DFT results

compound & case & functional & remark & lower bound on the orders of magnitude by which uptake is faster on Ru(0001) than on SiOCH at 150 °C & upper limit of log10(R_Ru(0001)/R_SiOCH) for uptake at 150 °C \\
\hline
clean Ru(0001) vs. SiOCH modelled as methylated a-SiO$_{2}$ with 2.8 Si-CH$_{3}$/nm² and 1.4 OH/nm² & initial uptake of bis(ethylcyclopentadienyl)ruthenium after the inhibitor 2,2,6,6-tetramethyl-3,5-heptanedione (enol) (100 Pa; a full layer wherever it stays), P$_{prec}$ = 10 Pa & transition-state theory on optB88-vdW//r²SCAN+rVV10 (no better than guessing on published processes) & r2SCAN+rVV10 missed its lab check on sticking probabilities; first steps on ideal surfaces, not a film's selectivity; one patch of a glass that a learned potential made; the limits are for a further step that takes 1 s or no time; the slab may have a lower form; this approach missed its lab check on selectivity; uptake on Ru(0001) is rough; uptake on SiOCH may be too high & -0.8 & 2.9 \\